Simulation summary

the gas-phase ligand exchange WOF4 + Al(CH3)3 → WO(CH3)F3 + Al(CH3)2F by r²SCAN-D4//ωB97X-D3(BJ) (remark: not checked against measurements) => transition-state enthalpy at 298 K (relative to the separated reactants, singlet path, step 2 of 2) -41.3 kJ/mol
bare, unpassivated amorphous InGaZnO4, surface O atom (bonded to Ga and 2 In; 2.9 Å below the adsorbate-free surface's top heavy atom) beside reacted InEt3 (split into C4H10In (on O) and C2H5 (on In)), θ = 0.86 nm⁻² by PBEsol ΔSCF on r²SCAN+rVV10 geometries (remark: its lab check passed, but had no case like this; one small patch, and a learned potential made the glass; other products may be lower) => core-level O 1s binding energy (from the vacuum level of the adsorbate-free surface, calibrated to one measured line) 535.96 eV, core-level O 1s binding-energy shift (relative to the substrate's own line) -0.13 eV
a-Si3N4 with 4.3 NH2/nm² and 4.3 NH/nm², reaction [CHO2]* + MoO2Cl2 → Cl* + [CHO2]MoO2Cl at a full inhibitor layer of HCOOH (bound by HCOOH + NH2* → CHO2* + NH3; 4.3 per nm²), less one molecule per cell,, slab cell with a surface area of 1.16 nm² by r²SCAN+rVV10 (remark: an unconfirmed saddle; one patch of a glass that a learned potential made; the slab has a lower form) => Bader charge of the reacting Si atom at the transition state 3.06 e, Bader charge of the reacting O atom at the transition state -1.24 e, Bader charge of the reacting Mo atom at the transition state 2.57 e, Bader charge of the reacting Cl atom at the transition state -0.72 e
amorphous In-Ga-Zn-O (In:Ga:Zn = 4:1:1), In atom (bonded to 5 O; 3.44 Å from the defect) at an O vacancy holding one H (charge -1; as H on metal; the missing O was bonded to 2 In and 1 Ga; nearest metals In at 1.7 Å, In at 1.8 Å, In at 2.1 Å, In at 3.0 Å and In at 3.6 Å) by r²SCAN (remark: such values missed their lab check, which had only other elements; a learned potential made the glass; it may ionize in a larger cell; metals trap two of the electrons, and in HSE06 such forms are almost never as stable as charge +1) => quadrupole coupling C_Q of ¹¹⁵In 271 MHz, field-gradient asymmetry η 0.85
interstitial H in amorphous In-Ga-Zn oxide (In:Ga:Zn = 1:4:1), charge +1, as a hydroxyl whose O is bonded to Ga at 2.08 Å, In at 2.18 Å, In at 2.38 Å, with the next O 1.92 Å from H by r²SCAN (remark: a learned potential made the glass; this method's wavenumbers just missed their lab check) => harmonic O-H stretch wavenumber 3301 cm-1, O-H bond length 0.989 Å, Bader charge of H 0.61 e
gas-phase reaction Zr(NMe2)2 → Zr(NMe2) + NMe2 by ωB97M-V//PBE0-D3(BJ) (remark: not checked against measurements; spin-contaminated; a ground state's spin is unsure) => bond dissociation enthalpy at 298 K 368.1 kJ/mol, Gibbs energy of reaction at 298 K and 1 bar 313 kJ/mol, Gibbs energy of reaction at 500 K and 1 bar 274 kJ/mol, Gibbs energy of reaction at 700 K and 1 bar 236 kJ/mol
monoclinic HfO2 (P21/c), Ni on Hf's site, charge -2, spin 1, about C1 symmetry, nucleus: Ni with 4 O at 1.97 to 2.20 Å, part of the defect and with the most spin by r²SCAN on HSE06 geometries (remark: not checked against measurements) => quadrupole coupling eQVzz/h of ⁶¹Ni 5.88 MHz
amorphous indium zinc oxide with an atomic In:Zn ratio of 1:3, Zn atom (bonded to 4 O; 3.23 Å from the defect) at an O vacancy (charge +2; the missing O was bonded to 3 In and 1 Zn; nearest metals Zn at 1.7 Å, In at 2.6 Å, In at 2.7 Å, In at 2.8 Å and Zn at 3.2 Å) by r²SCAN (remark: such values missed their lab check; a learned potential made the glass; includes a lasting rearrangement of the glass) => quadrupole coupling C_Q of ⁶⁷Zn -17.3 MHz, field-gradient asymmetry η 0.39
hydroxylated (-111) surface of monoclinic ZrO2 with 4.5 bridging OH groups per nm², O atom (in C6H18N3O3Zr; bonded to C and O) of the adsorbed product of the step O-Zr(NMe2)3* + O3 → O-Zr(NMe2)2(NMeCH2-OOOH)* (earlier: Zr(NMe2)4 binds at O-H and loses NMe2 as HNMe2), θ = 0.75 nm⁻² by r²SCAN ΔSCF on r²SCAN+rVV10 geometries (remark: its lab check passed, but had no case like this; the product may have lower forms; less sure, as electrons probably drifted into a level that the hole pulls down) => core-level O 1s binding energy (from the vacuum level of the adsorbate-free surface, calibrated to one measured line) 538.17 eV, core-level O 1s binding-energy shift (relative to the substrate's own line) 3.51 eV, final-state (screening) part of the O 1s shift (relative to the substrate's own line) 0.53 eV
titanium (P6_3/mmc, hexagonal), vacancy-mediated Al diffusion, replacing titanium, with a titanium-site vacancy as its partner by r²SCAN (remark: this method missed its lab check on differences between solutes) => activation energy of diffusion with equilibrium vacancies 3.28 eV, activation energy of diffusion at a fixed vacancy concentration 0.94 eV
hcp Ru(10-10) / 6.9 O atoms nm⁻² / hcp Ru(10-10), stacking from bottom to top, close-packed rows parallel by r²SCAN (remark: an idealized interface) => net Bader charge per area of the O -6.3 e/nm²
clean (100) surface of TiN, reaction RuCp2 → C10H9Ru* + H* (by C-H scission, on the surface's metal atoms; RuCp2 = bis(cyclopentadienyl)ruthenium) at a full inhibitor layer of 3-hexyne (bound by hexyne → C6H9* + ½ H2; 2.8 per nm²), slab cell with a surface area of 1.78 nm² by rev-vdW-DF2//r²SCAN+rVV10 (remark: not checked against measurements) => reaction energy (from the separated reactants to the adsorbed products) 1.90 eV
amorphous In-Ga-Zn-O (In:Ga:Zn = 2:1:2), O atom (of a hydroxyl; neighbours Zn at 2.01 Å (which has 5 O), In at 2.25 Å (4 O); H at 0.981 Å; 0.98 Å from the defect) at interstitial H (charge -1; as a hydroxyl; nearest metals Zn at 2.4 Å, Zn at 2.4 Å, Zn at 2.6 Å, In at 2.9 Å and In at 3.0 Å) by r²SCAN (remark: such values missed their lab check; a learned potential made the glass; it may ionize in a larger cell; metals trap two of the electrons, and in HSE06 such forms are almost never as stable as charge +1; includes a lasting rearrangement of the glass; the sign means little, as η is near 1) => quadrupole coupling C_Q of ¹⁷O -5.64 MHz, field-gradient asymmetry η 0.97
gaseous ZrF2(NH2)⁺, cation of: amidodifluorozirconium by ωB97M-V//ωB97X-D3(BJ) => ground-state spin multiplicity 1
elementary step *N(CH3)2 + *NH3 → *HN(CH3)2 + *NH2 on the Mo(110) surface by rev-vdW-DF2 => N-H distance in the transition state (breaking bond) 1.29 Å, N-H distance in the transition state (forming bond) 1.31 Å, magnitude of the transition state's imaginary frequency (rigid slab) 1205 cm-1, net Bader charge on the adsorbate in the transition state -0.50 e, zero-point correction to the forward barrier -0.11 eV
InGaZnO4 (R3m) with Sn on 11.1% of the Ga sites (1.4×10²¹ cm⁻³), crystal with Ga and Zn in separate layers, periodic array of neutral dopants, at the undoped r2SCAN lattice, no spin-orbit coupling by r²SCAN (remark: the same calculation in HSE06 missed its lab check) => Fermi level above the valence band edge 2.898 eV, rise of the absorption edge 1.162 eV, optical effective mass of the electrons 0.472 m_e, unscreened plasma energy 1.99 eV